- Ge3Si9N16 [P-6], B-for-Si substitution: r²SCAN, against HSE06's band edges B acceptor transition level relative to the VBM 1.25 eV, energy separation between the deepest defect level and the nearest band edge 1.25 eV